DFT results

Within r2SCAN+rVV10, orthorhombic BaNiUSe$_{3}$ (No. 63) is found to have a m$_{e}$* along c of 2.3 m₀, a m$_{e}$* along a of 4.1 m₀ and an electron mass parallel to the b-axis of 11 m₀.
orthorhombic ordered Hf$_{0.5}$Ti$_{0.5}$O$_{2}$ (No. 65) was studied in DFT-r2SCAN, where its m$_{e}$* along c equals 0.91 m₀, its electron mass parallel to the b-axis equals 1.2 m₀ and its m$_{e}$* along a equals 2.0 m₀.
triclinic C$_{22}$H$_{24}$O$_{2}$ (No. 2) was studied in r2SCAN+rVV10, where its electron effective mass at 6° from the a axis equals 2.2 m₀ and its m$_{e}$* at 6° from b equals 9.8 m₀.
Within r2SCAN+U+rVV10, monoclinic InCrF$_{4}$ (No. 12) is found to have a m$_{e}$* along c of 5.1 m₀, an electron mass parallel to the b-axis of 5.5 m₀ and an effective electron mass along a* of 39 m₀.
monoclinic RbInS$_{2}$ (No. 15) was studied in r2SCAN+rVV10, where its electron effective mass along a direction 3° from the reciprocal axis c* equals 0.38 m₀ and its effective electron mass m*$_{e}$ (⊥ to that direction) equals 0.29 m₀.
Within r2SCAN+rVV10, monoclinic Sr$_{2}$CdSnCl$_{8}$ (No. 10) is found to have an electron mass parallel to the b-axis of 0.49 m₀, an electron effective mass along a direction 10° from [001] of 1.5 m₀ and a m$_{n}$* at 10° to the bc-plane normal of 12 m₀.
Within r2SCAN+U, CaMn2F10 (C2) is found to have a m$_{e}$* along c of 0.59 m₀ and an electron mass parallel to the b-axis of 24 m₀.
monoclinic Li$_{3}$Sr$_{3}$La$_{5}$O$_{12}$ (No. 6) was studied in DFT-r2SCAN, where its electron mass parallel to the b-axis equals 0.74 m₀, its m$_{e}$* along a equals 0.77 m₀ and its m$_{e}$* along c equals 12 m₀.
orthorhombic Au$_{3}$NbTe$_{2}$Se$_{2}$ (No. 35) was studied in r2SCAN+rVV10, where its m$_{e}$* along a equals 0.50 m₀, its m$_{e}$* along c equals 0.59 m₀ and its electron mass parallel to the b-axis equals 0.88 m₀.
Within r2SCAN+U+rVV10, orthorhombic Rb$_{3}$MoO$_{4}$ (No. 31) is found to have a m$_{e}$* along c of 0.56 m₀, an electron mass parallel to the b-axis of 0.62 m₀ and a m$_{e}$* along a of 0.84 m₀.
C8H8BrNO4S (P-1) was studied in r2SCAN+rVV10, where its electron effective mass m$_{e}$* at 4° to [101] equals 3.0 m₀, its electron effective mass at 23° from the a axis equals 5.0 m₀ and its conduction-band effective mass 5° off the ac-plane normal equals 14 m₀.
Within DFT-r2SCAN, CaMnOS (P63mc) is found to have an effective mass of conduction electrons within the a–b plane of 2.0 m₀ and a m$_{e}$* along c of 3.9 m₀.
Within r2SCAN+rVV10, monoclinic MnTa$_{2}$S$_{6}$ (No. 12) is found to have an electron mass parallel to the b-axis of 1.2 m₀, an electron effective mass along a direction 10° from the reciprocal axis c* of 4.2 m₀ and an electron effective mass at 10° from the a axis of 33 m₀.
Within DFT-r2SCAN, monoclinic K$_{3}$ScCr$_{2}$Se$_{6}$ (No. 12) is found to have an electron effective mass at 13° from the a axis of 1.3 m₀, an electron mass parallel to the b-axis of 1.8 m₀ and an electron effective mass along a direction 13° from the reciprocal axis c* of 3.3 m₀.
Within DFT-r2SCAN, monoclinic EuSi(PO$_{4}$)$_{2}$ (No. 12) is found to have an electron mass parallel to the b-axis of 0.50 m₀, an electron effective mass along a direction 17° from the reciprocal axis c* of 0.52 m₀ and an electron effective mass at 17° from the a axis of 0.59 m₀.
Within DFT-r2SCAN, GdMgCuAs2 (P3m1) is found to have an effective mass of conduction electrons within the a–b plane of 0.59 m₀ and a m$_{e}$* along c of 0.69 m₀.